Calculated properties

HSE03 run on hexagonal Zr2Co3Al(10-10) surface [P63/mmc], film thickness 13.1 Å (remark: doubtful: it includes the strain energy of another functional's geometry) finished: surface energy = 2.41 J/m²
HSE06 hybrid DFT run on tetragonal BaIrRhB2(100) surface [I-4m2], film thickness 7.8 Å (remark: doubtful: it includes the strain energy of another functional's geometry) finished: surface energy = 1.56 J/m²
r2SCAN meta-GGA run on monoclinic CsCu2Cl2I(100) surface [P21/m], film thickness 14.1 Å finished: surface energy = 0.15 J/m²
r2SCAN meta-GGA run on Sc6NiGa5 [Cmmm], (010) surface, 13.9 Å film finished: surface energy = 1.20 J/m²